- Cu3Li (Pmm2, orthorhombic): PBEsol E_f -0.01 eV atom⁻¹
- CaSF (C2/m, monoclinic): r2SCAN E_f -2.90 eV atom⁻¹
- Ta2TiNb3 (R-3m): PBEsol E_f 0.12 eV atom⁻¹
- phase III potassium nitrate: PBEsol E_f -1.12 eV atom⁻¹ [expt.: KNO3 (Pnma): formation enthalpy -494.63 kJ/mol (298.15 K)]
- GaAlO3 (R-3): SCAN (remark: doubtful: it includes the strain energy of another functional's geometry) E_f -2.75 eV atom⁻¹
- iron palladium (I41/amd, tetragonal): PET-OMat-S (machine-learned potential) E_f -0.02 eV atom⁻¹
- ZrTi5O3 (P31m): r2SCAN E_f -1.94 eV atom⁻¹
- CuAl3Sb2Te2 (P-4m2): rev-vdW-DF2 E_f -0.26 eV atom⁻¹
- HgPb3S2Te2 (P3m1, trigonal): PET-OMat-S (machine-learned potential) E_f -0.28 eV atom⁻¹
- Al5InN6 (P3m1, trigonal): LDA (remark: doubtful: it includes the strain energy of another functional's geometry) E_f -1.45 eV atom⁻¹
- Ca3SiF2 (Cmcm, orthorhombic): optB86b-vdW (remark: doubtful: it includes the strain energy of another functional's geometry) E_f -2.25 eV atom⁻¹
- InGa3Sb2As2 (Pm): LDA (remark: doubtful: it includes the strain energy of another functional's geometry) E_f -0.16 eV atom⁻¹
- ZnPd6Y (P4/mmm, tetragonal): optB88-vdW (remark: doubtful: it includes the strain energy of another functional's geometry) E_f -0.58 eV atom⁻¹
- AuIr2Ca3 (P4/mmm, tetragonal): PBEsol E_f -0.28 eV atom⁻¹
- Li6AsO5I (F-43m, cubic): LDA E_f -2.01 eV atom⁻¹
- Al5P2As3 (I-4m2): r2SCAN E_f -0.67 eV atom⁻¹
- Mo2WTa2C5 (P3m1, trigonal): HSE06 (remark: doubtful: it includes the strain energy of another functional's geometry) E_f -0.20 eV atom⁻¹
- SnZn3TeSe3 (Pm): rSCAN (remark: doubtful: it includes the strain energy of another functional's geometry) E_f -0.56 eV atom⁻¹
- PbMo3 (Pm-3n, cubic): HSE06 E_f 0.45 eV atom⁻¹
- Ag2SrBaSbAs (C2/m, monoclinic): PET-MAD-S 1.6+D3(BJ) (machine-learned potential) E_f -0.92 eV atom⁻¹
- ordered Ge0.5Si5.5C (R3m, rhombohedral): optB88-vdW (remark: doubtful: it includes the strain energy of another functional's geometry) E_f 0.25 eV atom⁻¹
- Mg2PbSiBi4 (I-4, tetragonal): r²SCAN+SOC E_f 0.05 eV atom⁻¹
- Ba2BiSbO6 (C2/m): LDA (remark: doubtful: it includes the strain energy of another functional's geometry) E_f -2.44 eV atom⁻¹
- Hf4CB3 (P4/mmm): mBEEF E_f -0.55 eV atom⁻¹
- In2Cs (Imma, orthorhombic): PBEsol E_f -0.12 eV atom⁻¹
- AgRu3NbTi (Amm2, orthorhombic): PBEsol E_f -0.16 eV atom⁻¹
- Sc3AgAl3Ge2 (P-62m): AM05 E_f -0.60 eV atom⁻¹
- PbSi3 (C2/m, monoclinic): PBEsol E_f 0.30 eV atom⁻¹
- Ti2ZnSi (P4/mmm): PBEsol E_f -0.45 eV atom⁻¹
- Sr2IrCuC (P4/mmm): r²SCAN+SOC E_f -0.15 eV atom⁻¹
- α-NaFeO2-type HfSrN2: HSE06 (remark: doubtful: it includes the strain energy of another functional's geometry) E_f -1.42 eV atom⁻¹
- InCdTlI2Br4 (C2, monoclinic): r2SCAN E_f -1.04 eV atom⁻¹